{"formula": "gaseous Hf(OtBu)4", "case": "name: tetrakis(tert-butoxo)hafnium", "xc": "ωB97M-V//ωB97X-D3(BJ)", "remark": "not checked against measurements", "vertical IE [eV]": 9.24, "adiabatic ionization energy [eV]": 8.55}
{"formula": "gas-phase reaction AsH2(hmds) → AsH + SiMe3(NHSiMe3)", "case": "hmds: bis(trimethylsilyl)amido", "xc": "r²SCAN-D4//PBE0-D3(BJ)", "remark": "not checked against measurements; the products need a change of spin", "single-step enthalpy barrier at 298 K [kJ/mol]": 170.4}
{"formula": "Langmuir–Hinshelwood step Al(CH3CH(CH2)CH3)3* + TiI4* → Al(CH3CH(CH2)CH3)3I* + TiI3* on the Al-terminated Al3Ti(110) slab", "xc": "rev-vdW-DF2", "r(Ti···I) of the scissile bond in the transition structure [Å]": 3.54, "Al-I separation at the saddle point for the nascent bond [Å]": 3.14, "modulus of the imaginary harmonic frequency of the transition structure on a rigid slab [cm-1]": 25, "q_Bader(ads) at the TS [e]": -1.58, "zero-point energy contribution to the forward activation barrier [eV]": -0.02}
{"formula": "In-Ga-Zn oxide (amorphous, 2:2:1 metal atomic ratio)", "case": "O atom (bonded to 1 In and 2 Ga; 2.45 Å from the defect) at interstitial H (charge -1; as H on metal; nearest metals In at 1.7 Å, Ga at 2.5 Å, Ga at 2.6 Å, Zn at 3.2 Å and Ga at 3.3 Å)", "xc": "HSE06 on r²SCAN geometries", "remark": "such values missed their lab check; a learned potential made the glass; usually not the lowest form at this charge; includes a lasting rearrangement of the glass", "¹⁷O quadrupolar coupling constant C_Q [MHz]": 5.98}
{"formula": "gaseous OsO2Cl2", "case": "name: dichlorodioxoosmium", "xc": "ωB97M-V without VV10//ωB97X-D3(BJ)", "magnitude of the dipole moment [D]": 0.49}
{"formula": "substitutional N on an O site with added H near the amorphous HfO2/amorphous InGaZn4O7 interface", "case": "0.5 Å into the amorphous InGaZn4O7 from interface 1", "xc": "HSE", "remark": "one site in one model; its depth differs with its charge; the passivant doesn't stay bonded at the defect; a nearby site is lower; a lower state of another sort isn't counted; includes a wider rearrangement of the stack; not checked against measurements", "H binding energy relative to interstitial H 5.8 Å into a-InGaZn4O7, positive if bound, E_F at the VBM of a-InGaZn4O7 [eV]": 2.61, "H dissociation energy to interstitial H 5.8 Å into a-InGaZn4O7, E_F at mid-gap of a-InGaZn4O7 [eV]": 1.38}
{"formula": "additional F atom in a-TiSi", "case": "in one cell, at the most stable site, with nearby atoms Ti 2.05, Ti 2.15, Ti 2.16, Ti 2.24 Å away, without zero-point energy", "xc": "r²SCAN", "remark": "not checked against measurements; a learned potential made the glass", "lowest site solution energy per atom referenced to gaseous F2 [eV]": -3.38}
{"formula": "LiSr2Ge3", "sg": "Pnnm", "case": "r2SCAN structure, axes c < a < b", "xc": "r²SCAN", "ballistic-limit conductance per cross-sectional area, current crossing the (001) plane [×10¹⁵ S/m²]": 0.265, "ballistic-limit conductance per cross-sectional area, current crossing the (100) plane [×10¹⁵ S/m²]": 0.107, "ballistic-limit conductance per cross-sectional area, current crossing the (010) plane [×10¹⁵ S/m²]": 0.0280, "ballistic-limit conductance per cross-sectional area, current crossing the (110) plane [×10¹⁵ S/m²]": 0.0801, "ballistic-limit conductance per cross-sectional area, current crossing the (101) plane [×10¹⁵ S/m²]": 0.249, "ballistic-limit conductance per cross-sectional area, current crossing the (011) plane [×10¹⁵ S/m²]": 0.247}